First-principles data

compound; symmetry; system; functional; remark; result
BiSbSeTe2; No. 10; two-dimensional (2D) nanosheet, 1 layer thick; PBE+D3(BJ); -; hole mass (harmonic mean over directions) 0.250 m_e
InAlSc3N5; No. 8; -; GGA-PBEsol; -; "density 5.263 g/cm³; mean distance to the nearest neighbour 2.158 Å; lattice constant a 10.32 Å; lattice constant b 3.150 Å; lattice constant c 7.709 Å; β of the conventional cell 119.2 °"
Si2CGe(100) slab; No. 31; t_film = 10.1 Å; GGA-PBEsol; -; computed smallest direct gap 0.692 eV
Li5SbO5; C2/m; neutral H interstitial, 44-atom cell, from the pure elements; PBE+D3; doubtful: it includes the strain energy of another functional's geometry; formation energy 1.41 eV
HfSrLi2Ge2; No. 189; neutral vacant strontium site (Va_Sr), supercell size: 36 atoms, reference: pure elements; GGA-PBE; doubtful; formation energy 2.17 eV
Zn3CaO4(010) slab; No. 38; t_film = 3.9 Å; GGA-PBEsol; doubtful: the cells may differ in a second way, such as a distortion that only some of them made, so their differences needn't come from the stated change; computed band gap 0.00 eV
InAl5Sb6(10-10) slab; No. 157; t_film = 19.6 Å; LDA; -; surface energy 0.63 J/m²
Sn3SSeTe; No. 156; neutral vacant tin site (Va_Sn) (next to 3 S and 3 Se), supercell size: 24 atoms, reference: pure elements; PET-OMat-S (machine-learned potential); -; formation energy 0.62 eV